DFT results

orthorhombic PTO (PbTiO3) in Amm2, no. 38, +0.75% biaxial strain in the (001) plane
functional: PBE
longest center-to-vertex distance in the Pb coordination polyhedron: 2.632 Å
perpendicular strain ε⊥ along the (001) normal: -0.506 %

monoclinic Cu2PbO2 in C2/c, no. 15, -0.75% biaxial strain in the (010) plane
functional: r2SCAN
longest center-to-vertex distance in the Pb coordination polyhedron: 2.482 Å
perpendicular strain ε⊥ along the (010) normal: 1.068 %

orthorhombic Sn2PbSi in Pmm2, no. 25
functional: PBEsol
longest center-to-vertex distance in the Pb coordination polyhedron: 2.863 Å

orthorhombic ordered PbZr0.5Ti0.5O3 in Amm2, no. 38, +0.75% biaxial strain in the (001) plane
functional: PBEsol
longest center-to-vertex distance in the Pb coordination polyhedron: 3.002 Å
perpendicular strain ε⊥ along the (001) normal: -1.034 %

orthorhombic Pt4PbBi2Sb in Pmm2, no. 25, -1.5% biaxial strain in the (001) plane
functional: PBE
longest center-to-vertex distance in the Pb coordination polyhedron: 2.928 Å
perpendicular strain ε⊥ along the (001) normal: 1.848 %

Pb4SSe2Te in Pmm2, -1.5% biaxial strain in the (001) plane
functional: rev-vdW-DF2
longest center-to-vertex distance in the Pb coordination polyhedron: 3.384 Å
perpendicular strain ε⊥ along the (001) normal: 0.552 %

orthorhombic BaPbTi2O6 in Amm2, no. 38
functional: PBEsol
longest center-to-vertex distance in the Pb coordination polyhedron: 2.968 Å

monoclinic Pb2LaNbO6 in C2/m, no. 12, +0.5% biaxial strain in the (010) plane
functional: PBE
longest center-to-vertex distance in the Pb coordination polyhedron: 2.565 Å
perpendicular strain ε⊥ along the (010) normal: -0.386 %